DFT results

* B₃P₂N (Cmc2₁): HSE06+D3 net moment 0.0 μB per atom
* MoTcGe₂Si₂ (P2₁/c): r²SCAN net moment 0.0 μB per atom
* SnP2N4 (Cmm2): r²SCAN+rVV10 net moment 0.0 μB per atom
* SrRh₃O₆ (strontium rhodium oxide) (Pnma): r²SCAN (remark: the magnetic order is undecided) net moment 0.0 μB per atom